With r²SCAN, we obtain for La2FeCuC (P4/mmm) a number of electrons in occupied 5d states per La atom of 2.2, an occupied La 5d band centre relative to E_F of -2.01 eV, a number of electrons in occupied 4f states per La atom of 0.2, an occupied La 4f band centre relative to E_F of -1.71 eV, a number of electrons in occupied 3d states per Fe atom of 6.6 and an occupied Fe 3d band centre relative to E_F of -2.23 eV.
With r²SCAN, we obtain for AgTi3 (P4/nmm) a volume-normalized absorption cross section of a small nanosphere in water (400–700 nm) of 16 μm²/μm³ and a volume-normalized absorption cross section of a small nanosphere in water (700–1350 nm) of 4.2 μm²/μm³.
With r²SCAN, we obtain for IrRuLa2Ge4 (Amm2) a number of electrons in occupied 5d states per Ir atom of 8.1, an occupied Ir 5d band centre relative to E_F of -2.90 eV, a number of electrons in occupied 4s states per Ge atom of 1.4, an occupied Ge 4s band centre relative to E_F of -8.87 eV, a number of electrons in occupied 4p states per Ge atom of 2.7 and an occupied Ge 4p band centre relative to E_F of -3.11 eV.
Calculations on V3AuC2 (P63/mmc) with r²SCAN yield a reflectance trough wavelength of 400 nm and a reflectance at the dip of 41 %.
Calculations on Sn2Rh4Sc (R-3m) with r²SCAN yield a number of electrons in occupied 5p states per Sn atom of 2.6 and an occupied Sn 5p band centre relative to E_F of -3.70 eV.
With r²SCAN, we obtain for Cd5Li2O5 (C2/m) a volume-normalized absorption cross section of a small nanosphere in water (400–700 nm) of 9.8 μm²/μm³ and a volume-normalized absorption cross section of a small nanosphere in water (700–1350 nm) of 7.1 μm²/μm³.
With r²SCAN, we obtain for Ca4PtCu (C2/c) a formation enthalpy of -0.40 eV per atom.
Calculations on FeLi4P6O18 (P1) with r2SCAN+U yield a width of the fully spin-polarized energy window below the VBM of 1.33 eV and an opposite-spin CBM relative to the overall CBM of 0.40 eV.
Calculations on CeNCl (R-3m) with r2SCAN+rVV10 yield a number of electrons in occupied 3p states per Cl atom of 5.3 and a DOS-weighted average of E − E_VBM over occupied Cl 3p states of -2.96 eV.
With r²SCAN, we obtain for NiSrAs (P63/mmc) a partial DOS of Sr 4d states at E_F per eV and Sr atom of 0.24, a partial DOS of Ni 3d states at E_F per eV and Ni atom of 1.19, a partial DOS of As 4s states at E_F per eV and As atom of 0.017 and a partial DOS of As 4p states at E_F per eV and As atom of 0.54.
Calculations on Mn5B2P (I4/mcm) with r²SCAN yield a number of electrons in occupied 3d states per Mn atom of 5.9, an occupied Mn 3d band centre relative to E_F of -2.37 eV, a number of electrons in occupied 2p states per B atom of 2.7, an occupied B 2p band centre relative to E_F of -4.57 eV, a number of electrons in occupied 3p states per P atom of 3.8 and an occupied P 3p band centre relative to E_F of -5.57 eV.
With r2SCAN+rVV10, we obtain for C14H24Cl2N4O10 (P-1) a 24 component of the elastic stiffness tensor in Voigt notation of -2.5 GPa, a 25 component of the elastic stiffness tensor in Voigt notation of 0.4 GPa, a 26 component of the elastic stiffness tensor in Voigt notation of 4.6 GPa, a 34 component of the elastic stiffness tensor in Voigt notation of 2.9 GPa, a 35 component of the elastic stiffness tensor in Voigt notation of 0.8 GPa and a 36 component of the elastic stiffness tensor in Voigt notation of -2.7 GPa.
With r2SCAN+rVV10, we obtain for C10H14B2Cl4N2O4Pt (P-1) a 11 component of the elastic stiffness tensor in Voigt notation of 24.9 GPa, a 12 component of the elastic stiffness tensor in Voigt notation of 12.7 GPa, a 13 component of the elastic stiffness tensor in Voigt notation of 23.5 GPa, a 22 component of the elastic stiffness tensor in Voigt notation of 18.7 GPa, a 23 component of the elastic stiffness tensor in Voigt notation of 15.8 GPa and a 33 component of the elastic stiffness tensor in Voigt notation of 32.8 GPa.
With r2SCAN+U, we obtain for WYSr2O6 (C2/m) a bulk modulus of 149 GPa.
Calculations on Cs2Tb6N2Te7 (C2/m) with r2SCAN+rVV10 yield a 11 component of the elastic stiffness tensor in Voigt notation of 48.6 GPa, a 12 component of the elastic stiffness tensor in Voigt notation of 18.2 GPa, a 13 component of the elastic stiffness tensor in Voigt notation of 31.7 GPa, a 22 component of the elastic stiffness tensor in Voigt notation of 81.0 GPa, a 23 component of the elastic stiffness tensor in Voigt notation of 24.9 GPa and a 33 component of the elastic stiffness tensor in Voigt notation of 59.5 GPa.
With r²SCAN, we obtain for AgCuBa2 (Pmc21) a mean Ba Bader volume of 34.1 Å3, a mean Cu Bader volume of 32.0 Å3 and a mean Ag Bader volume of 36.3 Å3.
With r²SCAN, we obtain for Na3P4 (R-3c) a formation enthalpy of -0.43 eV per atom.
Calculations on the 119Sn Mössbauer effect in Sn2MnSc2 (C2/m) with r²SCAN yield a mean IS (vs. CaSnO3 or SnO2) of 1.79 mm/s.
With r²SCAN, we obtain for V2Mn2Fe2GeSi (P-4m2) a colour parameter L* of 84, an a* of 2, a colour coordinate b* of -2 and a colour coordinate C* (CIELAB) of 3.
With r²SCAN, we obtain for chalcopyrite zinc germanium nitride a zinc electric field gradient (V_zz) of 2.72 ×10²¹ V/m², an asymmetry parameter η of the Zn EFG tensor of 0.00, a Zn quadrupolar coupling constant C_Q (absolute value) of 8.04 MHz, a maximum zinc nuclear quadrupole resonance (NQR) frequency of 2.41 MHz, a germanium electric field gradient (V_zz) of -1.44 ×10²¹ V/m² and an asymmetry parameter η of the Ge EFG tensor of 0.00.
With r²SCAN, we obtain for the 121Sb Mössbauer spectrum of Ca2Pd6BiSb (C2/m) an isomer shift (IS) at the Sb site relative to InSb of 1.69 mm/s, a Sb quadrupole coupling constant of -5.24 mm/s, an antimony electric field gradient (V_zz) of 11.9 ×10²¹ V/m² and an asymmetry parameter η of the Sb EFG tensor of 0.06.
With r2SCAN shifted to the HSE06 gap, we obtain for PuInO4 (Cmmm) a calculated excess of the optical onset over the energy gap of 0.23 eV, a threshold energy for direct absorption of 10 per micrometer of 3.20 eV, a direct contribution to the absorption coefficient at 589 nm of 0.00 per μm and an ideal solar cell efficiency η (thickness L = 0.5 μm, direct absorption) of 9.9 %.
With r²SCAN, we obtain for Zn5Pt5Sr2 (Pmmm) a nearest-neighbour Pt–Zn distance of 2.56 Å, a first-neighbor distance r(Pt–Pt) of 2.73 Å and a nearest-neighbour Sr–Pt distance of 3.07 Å.
With r²SCAN, we obtain for Sn2Zn2Ba (P4/nmm) a mean Ba Bader volume of 27.6 Å3, a mean Zn Bader volume of 19.5 Å3 and a mean Sn Bader volume of 30.7 Å3.
Calculations on C4H14Br4N2Pb (P-1) with r2SCAN+rVV10 yield a shear modulus G of 7.5 GPa, an elastic modulus (E) of 20.0 GPa, a Poisson's ratio of 0.33, a mass density of 3.17 g/cm³, a B of 18.7 GPa and an A^U of 0.77.
With r²SCAN, we obtain for AgMgPdF6 (C2/c) a shear modulus G of 16.6 GPa, an elastic modulus (E) of 45.0 GPa, a Poisson's ratio of 0.35, a mass density of 4.69 g/cm³, a B of 44.3 GPa and an A^U of 1.1.
With r2SCAN+rVV10, we obtain for Np2PaRb3Te6 (C2/m) an average QTAIM charge of Rb of 0.77 e, an average QTAIM charge of Pa of 1.84 e, an average QTAIM charge of Np of 1.64 e and an average QTAIM charge of Te of -1.24 e.
Calculations on WNi5Rh2 (C2/m) with r²SCAN yield a Drude plasma energy ħΩ_p of 2.20 eV, a Fermi velocity v_F (rms) of 1.52 ×10⁵ m/s, an interconnect figure of merit ρλ of 17.9 ×10⁻¹⁶ Ω m², a minimum unscreened plasma frequency of 1.93 eV, a max. plasma freq. of 2.58 eV and a product of resistivity and electron mean free path along the most favourable axis of 14.4 ×10⁻¹⁶ Ω m².
With r²SCAN, we obtain for WNbTiBi5O15 (C2) a mean Bi Bader volume of 18.2 Å3, a mean Ti Bader volume of 7.2 Å3, a mean Nb Bader volume of 9.2 Å3, a mean W Bader volume of 8.9 Å3 and a mean O Bader volume of 13.1 Å3.
With r²SCAN, we obtain for Sr2CN2BrCl (Cm) a number of electrons in occupied 2p states per C atom of 1.9, a DOS-weighted average of E − E_VBM over occupied C 2p states of -4.21 eV, a number of electrons in occupied 2p states per N atom of 4.1, a DOS-weighted average of E − E_VBM over occupied N 2p states of -2.38 eV, a number of electrons in occupied 4p states per Br atom of 5.7 and a DOS-weighted average of E − E_VBM over occupied Br 4p states of -1.98 eV.
With HSE, we obtain for RbMnBr2F (P4/mmm) a calculated E_gap of 5.04 eV.
Calculations on CdYbRb2As2 (P-4m2) with r2SCAN+rVV10 yield a K/G of 1.87, a speed of longitudinal sound waves of 2.97 km/s, a transverse sound velocity of 1.66 km/s, an average sound speed v_avg of 1.85 km/s, a Debye temp. of 176 K and a glass limit of κ_lat of 0.36 W/(m K).